CoFeAlO₄ (P4₁, tetragonal) / r2SCAN+U / ΔEf -2.15 eV/atom
Ca₂CoC₄ (Ibam, orthorhombic) / r2SCAN / density of states at the Fermi energy 0.098 per eV per atom
Ti₂Zn₃In₃ (Pmmm, orthorhombic) / r2SCAN / average Bader volume of Ti 12.3 Å^3 / average Bader volume of Zn 17.0 Å^3 / average Bader volume of In 21.5 Å^3
K₃BiNp₂Se₆ (C2/m, monoclinic) / r2SCAN+rVV10 / energy separation to the next valence band of the same spin 0.00 eV
K₃Zn₂F₉ (P-3m1, trigonal) / r2SCAN / first-neighbor distance r(Zn–F) 1.89 Å / first-neighbor distance r(K–F) 2.79 Å
CaV₃O₇ (Pnma, orthorhombic) / r2SCAN+U / electron density-of-states effective mass 16 m0 / conduction-band effective DOS at 300 K 1.6e+21 per cm³ / CB1–CB2 separation within the CBM spin channel 0.00 eV / effective mass of holes 11 m0 / valence band DOS mass 11 m0 / effective density of states at the valence band edge at 300 K 9.6e+20 per cm³
ZrSnO₄ (Cmmm, orthorhombic) / HSE06 / calculated minimum direct band gap 3.90 eV / calculated SOC-corrected band gap 3.90 eV / calculated direct band gap with SOC 3.90 eV
MgRuP (Pnma, orthorhombic) / r2SCAN / intensity reflection coefficient at 450 nm 44 % / intensity reflection coefficient at 550 nm 42 % / intensity reflection coefficient at 633 nm 45 % / intensity reflection coefficient at 650 nm 45 %
Y₂NiSb (Amm2, orthorhombic) / r2SCAN / electric field gradient (EFG) Vzz at nickel nuclei 0.92 ×10²¹ V/m² / quadrupole asymmetry parameter for nickel 0.77 / magnitude of e²qQ/h at the Ni site 3.58 MHz / position of the highest-frequency peak in the nickel NQR spectrum 1.96 MHz / electric field gradient (EFG) Vzz at antimony nuclei -6.39 ×10²¹ V/m² / quadrupole asymmetry parameter for antimony 0.28
CuMnSnSe4 (Imma) / r2SCAN / average Bader volume of Cu 15.6 Å^3 / average Bader volume of Mn 11.5 Å^3 / average Bader volume of Sn 16.9 Å^3 / average Bader volume of Se 28.3 Å^3
Rb3LaY2Te6 (C2/m) / r2SCAN+rVV10 / energy above the ground-state hull 4 meV atom⁻¹ / cohesive energy 4.22 eV/atom / density ρ 4.87 g cm⁻³ / SOC-corrected formation energy -1.677 eV/atom
Ba₂MgGa₂As₄ (C2/m, monoclinic) / r2SCAN+rVV10 shifted to the HSE06 gap / index of refraction at 589 nm for light polarized 3° from the c-axis 3.75 / n (E ∥ b, λ = 589 nm) 3.75 / refractive index at 589 nm nearly parallel to a* 4.19